Simulation summary

β-Si3N4(0001) surface terminated with 6.0 NH2 and 6.0 NH per nm², band of the bend of NH bonded to two Si (the 3rd highest in wavenumber of 3 such; one mode per cell) at the reacting site after the step N-H* + Si(nPr)Cl3 → N-Si(nPr)Cl2* + HCl, in-plane cell area of 1.5 nm² by PBEsol (remark: such values missed their lab check in r2SCAN+rVV10; the product may have lower forms) -> harmonic wavenumber 967 cm-1
RhCl3* → RhCl2* + Cl* on Rh(111) already carrying 9.9 × 10¹⁴ CO/cm², in-plane cell area 1.01 nm² by RPBE//rev-vdW-DF2 (remark: the reactant is unbound in this method, so this means little; the top lies below the separated reactants or products) -> activation barrier from the adsorbed reactant -0.22 eV
CH2CHCH2* → CH2CHCH* + H* step on a θ-CuAl2(101) slab with mixed Al/Cu termination by harmonic transition-state theory on RPBE//rev-vdW-DF2 -> log10 of the backward rate constant in s⁻¹ (300 °C, per site at unit coverages) 4.7
F⁻ attack on a Sc(OH)F(H2O)-OSc(OH)2(H2O) cluster representing Sc2O3 with Sc–O bond rupture in aqueous medium, 3 additional explicit water molecules, 1 M etchant, pathway in which the metal first binds the incoming group by ωB97M-V/SMD//B3LYP-D4 (remark: this method missed its lab check; the change with temperature is unreliable; the metal has fewer neighbors than in many solids, so may react far more easily than its film; the metal may hold too few waters; ωB97M-V's barriers on metals are below measured ones; forms with a further bridge, which can be much lower, were left out) -> Gibbs energy barrier at 80 °C (largest rise from the reactants or any minimum reached first) 41.1 kJ/mol, log10 of the Eyring rate per bond in s⁻¹ (80 °C, 1 mol/L of etchant) 6.8
bare Co(0001), adsorbed product of the step OMe* → H2C=O* + H* (earlier: OMe is adsorbed alone), coverage 1.19 per nm² by r2SCAN on r2SCAN+rVV10 geometries (remark: the product may have lower forms) -> work function with the adsorbate 4.55 eV
Si–Si bond cleavage in the silicon cluster model SiH(OH)2-SiH3 by HF and H3O⁺ in aqueous solution, extra explicit H2O: 3, etchant: 1 mol/L, preassociated, mechanism: associative by r2SCAN-D4/SMD//B3LYP-D4 (remark: this method missed its lab check) -> Gibbs energy of the reactant complex relative to the separated reactants (25 °C) 13.8 kJ/mol, Gibbs energy of the first transition state relative to the separated reactants (Si-F forms and 2 H transfers, 25 °C) 59.4 kJ/mol, Gibbs energy of the first intermediate relative to the separated reactants (adduct, 25 °C) 43.3 kJ/mol, Gibbs energy of the second transition state relative to the separated reactants (Si-Si breaks, 25 °C) 99.8 kJ/mol, Gibbs energy of the second intermediate relative to the separated reactants (with the bond broken and a new group on the center, 25 °C) 69.9 kJ/mol, Gibbs energy of the product complex relative to the separated reactants (25 °C) -107.1 kJ/mol
θ_O = 0.5 ML on Mo(110), threefold hollow sites, (2×1), band of the Mo-O stretch of OH bonded to three Mo (one mode per cell) at the reacting site after the step H2O → OH* + H* (H2O dissociates at a bond to H), in-plane cell area of 1.1 nm² by r2SCAN+rVV10 (remark: the product may have lower forms) -> mean length of the stretching bonds 2.199 Å, Cartesian force constant between the bond's two atoms (along the bond) 5.7 eV/Å²
substitutional Sb at the Ge dangling-bond position (2 Ge + 1 O back bonds) near Al2O3/Ge(001), 0.8 Å below the upper Al2O3/Ge(001) interface (interface 1), in the Ge by HSE06 (remark: one site in one model; shallow levels aren't counted) -> stable charge with the Fermi level at the VBM of Ge 0.00 e, stable charge with the Fermi level at the CBM of Ge -1 e
a-Ga-Zn-O (cation ratio Ga:Zn = 1:2), quenched structure 6, no defects by r2SCAN ΔSCF (remark: such values missed their lab check; a learned potential made the glass) -> change in the mean binding-energy difference O 1s less Ga 2p (relative to crystalline β-Ga2O3) -0.15 eV, change in the mean binding-energy difference O 1s less Zn 2p (relative to crystalline ZnO) -0.20 eV
bare Ru(0001), band of the C-H stretch of CH3 bonded to N (the 2nd highest in wavenumber of 3 such; one mode per cell) at the reacting site after the step SiMe3* → SiMe2* + Me* (earlier: SiMe3(NMe2) dissociates at its bond to NMe2), 1.0 nm² cell by PBEsol (remark: such values missed their lab check in r2SCAN+rVV10; the product may have lower forms) -> harmonic wavenumber 2730 cm-1
first transition state in the aqueous cleavage of the Ge-Ge bond of Ge(OGeH3)2(GeH3)-GeH3 (a cluster model of germanium under its native oxide) by water, 3 further explicit waters, in pure water, associative path; at this point: Ge-O forms and 2 H transfers by ωB97M-V/SMD//B3LYP-D4 -> Ge-Ge Wiberg bond order (bond to the leaving group) 0.91, intrinsic atomic orbital charge on the central Ge 0.90 e, intrinsic atomic orbital charge on the leaving Ge 0.23 e, Ge-O Wiberg bond order (forming bond) 0.44
elementary step cyclo[CCCH2CH2CCHCH2CH2]* + O* -> cyclo[CCCH2CH2CCCH2CH2]* + OH* on the Ir(100) surface by r2SCAN+rVV10//rev-vdW-DF2 (remark: the same calculation in rev-vdW-DF2 missed its lab check) -> activation barrier from the separately adsorbed reactants 1.24 eV
Sn in place of one Si atom 3.3 Å below the Ni/Si-terminated NiSi(010) surface, axes b < a < c by BEEF-vdW on rescaled rev-vdW-DF2 geometries (remark: the same calculation in rev-vdW-DF2 missed its lab check on pure metals) -> substitution energy (Sn taken from solid α-Sn, Si returned to solid Si) 1.27 eV, segregation energy (from the like site 5.0 Å deep, negative if this site is favored) -0.12 eV
rhombohedral YOF (R-3m), interstitial Cr by DD-RSH-CAM (remark: a lower state may be missing; this method missed its lab check on levels) -> zero phonon line (electron capture at charge +3) 5.17 eV, relaxation energy (electron capture at charge +3) 2.87 eV, emission peak if radiative (electron capture at charge +3) 2.29 eV, emission width at 300 K (electron capture at charge +3) 1.04 eV
cubic SiC (3C, F-43m) doped with 7.6×10²⁰ cm⁻³ Pb (1.56% of the C sites), neutral dopants in a periodic supercell, undoped r2SCAN lattice parameters by r2SCAN (remark: not checked against measurements) -> mean linear lattice strain if the cell were freed 0.643 %, linear lattice strain per dopant density 8.50 Å³, calculated change in the band gap from the dopants' lattice strain alone 0.013 eV
Zn interstitial in a-MoN, inserted into the largest voids, then relaxed, average over sites by RPBE on r2SCAN geometries (remark: not checked against measurements; a learned potential made the glass) -> solution energy (against bulk Zn) 1.13 eV
Re (rhenium) (P63/mmc, no. 194), free-standing [2-1-10] nanowire (d = 0.64 nm), 6 atoms per unit cell by r2SCAN -> mean change in bond length on relaxing from the ideal cut -2.7 %, largest distance between nuclei across the wire 4.8 Å
Sc/W co-substituted Pca2₁ ZrO2 (Sc on 12.5% of cation sites, W on 6.25% of cation sites), fully relaxed, single Zr26Sc4W2O64 SQS by r2SCAN+rVV10 -> density 6.086 g/cm³, effective polar phonon frequency 300 cm-1
W (tungsten) (Im-3m, no. 229), Sb solute by RPBE on r2SCAN geometries (remark: the same calculation in r2SCAN missed its lab check on differences between solutes) -> equilibrium activation energy of diffusion by vacancies, from its most stable site 4.55 eV
Ru substituting for Al at the coincidence interface of Al3Sc(111) with Ti-terminated TiN(111), one solute atom per 0.87 nm², matched at 1:4 surface cells, rotated by 0°, TiN strained by -3.4% and -3.4% by PBEsol (remark: not checked against measurements; an idealized interface, with no sites tried inside the TiN) -> segregation energy from a substitutional site in bulk Al3Sc (negative if bound) (most stable site) 0.29 eV
TiN(111), with a full layer of O in the places of the next N, one impact of a neutral 25 eV Ar atom, incident along the surface normal, on a trajectory passing 0.46 Å from the O atom 0.9 Å above the top and 1.34 Å from the Ti atom at the top, substrate at 0 K, depth measured down from the topmost host atom, negative above it by r2SCAN molecular dynamics (remark: one trajectory, not a mean) -> distance from the projectile to its nearest atom (at 68.5 fs) 2.35 Å, distance from the projectile to its nearest atom (at 93.5 fs) 2.77 Å, distance from the projectile to its nearest atom (at 113.1 fs) 3.04 Å, distance from the projectile to its nearest atom (at 132.7 fs) 2.83 Å, distance from the projectile to its nearest atom (at 151 fs) 2.83 Å, distance from the projectile to its nearest atom (at 169.3 fs) 3.67 Å
amorphous InGaZnO_x (In/Ga/Zn molar ratio 2/1/3), Ga atom (bonded to 5 O; 2.60 Å from the defect) at interstitial H (charge +1; as a hydroxyl; nearest metals In at 2.5 Å, In at 2.6 Å, Ga at 2.6 Å, Zn at 2.7 Å and In at 2.7 Å) by r2SCAN (remark: not checked against measurements; a learned potential made the glass; without the cell's charged background, about 0.2 eV higher per unit of positive charge; with the core hole its sign may differ) -> initial-state Ga 1s binding-energy shift (relative to its element's mean in the defect-free film) 0.20 eV, initial-state Ga 1s binding-energy shift (relative to the same atom without the defect) 0.13 eV
clean β-Mo2N-structure W2N(001), tetragonal phase, ordered monolayer of the amine C4H11N (R-NH2 → RNH2*, R = butyl), 3.64 molecules/nm², 2 per cell by rev-vdW-DF2 (remark: this kind of calculation missed its lab check; such changes were mostly too negative) -> change in work function on coating -2.05 eV
4H-silicon carbide (P63mc, no. 186), Sc-Cl pair (Sc_{Si}–Cl_{C}), 4H polytype, charge -1, spin 1/2, on the hexagonal site of C and the quasi-cubic site of Si, about C1 symmetry, nucleus: Sc with 3 C at 2.06 to 2.14 Å and 1 Cl at 2.33 Å, part of the defect, 3.7 Å from the atom with the most spin by PBEsol on HSE06 geometries -> net spin on the atom (in its Voronoi cell) 0.012 electrons
(100) slab in vacuum with 6 cation layers cleaved from bulk θ-Al2O3 (space group C2/m), indexed on a 11.8 × 2.9 × 5.6 Å cell, 2×1 supercell, 1 O per face each replaced by 2 Cl, per 33 Å² cell by r2SCAN+rVV10 (remark: the same calculation in HSE06 missed its lab check; the k-mesh can miss a band edge) -> ionisation energy (from the bulk band edge, mean of both faces) 9.59 eV
amorphous InGaZnO4 of low density (4.75 g/cm³), O atom (bonded to 1 In and 2 Zn; 3.27 Å from the defect) at an O vacancy with one H 4.3 Å away (charge +1; as H on metal; the missing O was bonded to 2 In and 1 Ga; the metals nearest to the vacant site are Ga at 1.9 Å, In at 2.4 Å, In at 2.9 Å, Zn at 3.3 Å and Zn at 4.0 Å) by LAK on r2SCAN geometries (remark: such values missed their lab check; a learned potential made the glass) -> quadrupole coupling C_Q of ¹⁷O 5.33 MHz
Al/Ru-terminated RuAl(110): AlH2(N(CH3)2)* -> AlH(N(CH3)2)* + H* by r2SCAN+rVV10//rev-vdW-DF2 (remark: the same calculation in rev-vdW-DF2 missed its lab check; the slab's lower magnetic state isn't used) -> activation barrier from the adsorbed reactant 0.05 eV, energy of the transition state relative to the gas-phase reactant -4.27 eV
hydroxylated (-111)-oriented monoclinic HfO2 surface with 2.3 × 10¹⁴ terminal and 2.3 × 10¹⁴ bridging OH per cm², band of the O-H stretch of hydrogen-bonded OH bonded to two Hf (the higher in wavenumber of 2 such; one mode per cell) at the reacting site after the step O-H* + Si2Cl6 → O-Si(SiCl3)Cl2* + HCl (SiCl3 = trichlorosilyl), in-plane cell area of 1.3 nm² by r2SCAN+rVV10 (remark: such values missed their lab check in r2SCAN+rVV10; the product may have lower forms) -> harmonic wavenumber 3480 cm-1, harmonic wavenumber with D in place of H 2535 cm-1
reaction Cu(dmap)* → Cu* + dmap* on Al/Cu-terminated η2-CuAl(001) (axes b < c < a), dmap: 1-dimethylamino-2-propoxide by r2SCAN+rVV10//rev-vdW-DF2 (remark: the same calculation in rev-vdW-DF2 missed its lab check; the surface itself rearranges; DFT didn't follow the whole path) -> activation barrier from the adsorbed reactant 0.78 eV
H-terminated Si(100)-(2×1) (one H per dimer atom), band of the rock of CH3 bonded to C (mixed with the N-C stretch of CH3 bonded to N; the higher in wavenumber of 2 such; one mode per cell) at the reacting site after the step Si-H* + Hf(NEtMe)4 → Si-Hf(NEtMe)3* + HNEtMe, in-plane cell area of 1.2 nm² by rev-vdW-DF2 (remark: the product may have lower forms) -> harmonic wavenumber 1190 cm-1
aqueous cleavage of the Sn-O bond of Sn(OH)3-OIn(OH)2(H2O) (a cluster model of an oxide of In, Ga, Zn or Sn, such as IGZO or ITO) by oxalic acid, 3 additional explicit water molecules, 1 M etchant, pathway in which the metal first binds the incoming group by ωB97M-V/C-PCM//B3LYP-D4 (remark: this method missed its lab check; includes the metal's uptake of water; the metal may hold too few waters; forms with a further bridge, which can be much lower, were left out) -> Gibbs energy of the reactant complex relative to the separated reactants (25 °C) -34.3 kJ/mol, Gibbs energy of the first transition state relative to the separated reactants (Sn-O forms, 25 °C) -33.7 kJ/mol, Gibbs energy of the intermediate relative to the separated reactants (with the bond whole and a new group other than water on the metal, 25 °C) -91.5 kJ/mol, Gibbs energy of the second transition state relative to the separated reactants (Sn-O breaks and H transfer, 25 °C) -30.4 kJ/mol, Gibbs energy of the product complex relative to the separated reactants (25 °C) -76.2 kJ/mol
Y2Si2O7 in the amorphous state, reaction Si-O + NH3 → Si-NH2 + H-O of one molecule with one Si-O bond, at one 1.61 Å bond chosen for a low-energy saddle point, where the Si under attack has 4 O neighbours and the leaving O has 1 Si and 2 Y, its other bonds lying at 120° and 130° to this one by r2SCAN+rVV10 (remark: a learned potential made the glass; other bonds change too) -> zero-point correction to the energy of the molecule beside the bond before it reacts (relative to the free gas and the empty glass) 0.14 eV